Q: What does r²SCAN+rVV10 give for (benzene)(1,3-cyclohexadiene)ruthenium adsorbed on Mo(110), with half a layer of O in threefold hollows (2×1) (coverage 0.89 per nm², intact) (remark: partly dissociated, with a bond stretched by over 18%; at best metastable, as a reacted form is lower in r2SCAN+rVV10)?
A: The net charge of the adsorbed species by Bader partitioning is 0.10 e and the change in work function on adsorption (ΔΦ) is -1.23 eV.

Task: estimate the rev-vdW-DF2 result for CH3C(CH2)CH2 adsorbed on the Ru (0001) facet.
Answer: net charge of the adsorbed species by Bader analysis -0.41 e, ΔΦ (after minus before adsorption) at one adsorbate per 1.02 nm² -0.90 eV and harmonic ν_max of the adsorbate 2993 1/cm

Q: What does rev-vdW-DF2 give for Ti(HN(CH3)2)(NH) adsorbed on N/Ti-terminated TiN(100)?
A: The net charge of the adsorbed species by Bader analysis is 0.21 e, the ΔΦ (after minus before adsorption) at one adsorbate per 1.07 nm² is -0.75 eV and the harmonic ν_max of the adsorbate is 3442 1/cm.

Q: What does r²SCAN+rVV10 give for Ge2H6/α-cristobalite SiO2(101), single-silanol density 4.9 nm⁻² (coverage 0.61 per nm², intact)?
A: The net charge of the adsorbed species by Bader partitioning is 0.02 e and the adsorption-induced vacuum level shift is -0.01 eV.

Q: What does rev-vdW-DF2 give for BO adsorbed on the Al/Rh termination of RhAl(110)?
A: The net charge of the adsorbed species by Bader analysis is -0.33 e, the ΔΦ (after minus before adsorption) at one adsorbate per 1.01 nm² is 0.68 eV and the harmonic ν_max of the adsorbate is 1712 1/cm.

Q: What does r²SCAN+rVV10 give for Ti(OMe)4 adsorbed on Si(100)-(2×1), with one H on each dimer atom (coverage 0.85 per nm², intact)?
A: The net charge of the adsorbed species by Bader partitioning is -0.03 e and the adsorption-induced vacuum level shift is -0.21 eV.

Task: estimate the r²SCAN+rVV10 result for CO adsorbed on 4H-SiC(0001), with one H on each top Si atom (coverage 1.02 per nm², intact).
Answer: net charge of the adsorbed species by Bader partitioning -0.01 e and adsorption-induced vacuum level shift 0.00 eV

Task: estimate the rev-vdW-DF2 result for SiH2F adsorbed on Ir(211) (remark: a pose with a barely broken bond is lower; some starts fell apart, so it may be short-lived).
Answer: net charge of the adsorbed species by Bader analysis 0.40 e, ΔΦ (after minus before adsorption) at one adsorbate per 1.09 nm² 0.01 eV and harmonic ν_max of the adsorbate 2146 1/cm

Q: What does rev-vdW-DF2 give for Al(CH3CH(CH2)CH3)(acac) adsorbed on Al/Ni-terminated NiAl(110) (acac: acetylacetonate)?
A: The net charge of the adsorbed species by Bader analysis is 0.46 e, the ΔΦ (after minus before adsorption) at one adsorbate per 1.64 nm² is -0.69 eV and the harmonic ν_max of the adsorbate is 3116 1/cm.

Q: What does rev-vdW-DF2 give for CH* on Al/Sc-terminated Al3Sc(111) precovered with 13.8 N*/nm² (1.16 nm² cell) (remark: the surface itself rearranges; the layer rearranges into a higher form than its reference, and a lower one may exist; an adsorbed state may be short-lived; the layer has a lower arrangement that the search missed; the layer is metastable)?
A: The net charge of the adsorbed species by Bader analysis is -2.05 e, the ΔΦ_ads is -0.15 eV and the harmonic ν_max of the adsorbate is 2976 1/cm.

Q: What does rev-vdW-DF2 give for Rh(PF3) on Rh(111) with 3.0 preadsorbed PF3 per nm² (1.01 nm² cell)?
A: The net charge of the adsorbed species by Bader analysis is 0.09 e, the ΔΦ_ads is -0.01 eV and the harmonic ν_max of the adsorbate is 815 1/cm.

Q: What does r²SCAN+rVV10 give for HBr on amorphous Al2O3 (7.2 F per nm²) (coverage 0.90 per nm², intact) (remark: one small patch, and a learned potential made the glass; the surface is metastable, as it has a lower form; a bond of the surface opens)?
A: The net charge of the adsorbed species by Bader partitioning is 0.01 e and the adsorption-induced vacuum level shift is -0.04 eV.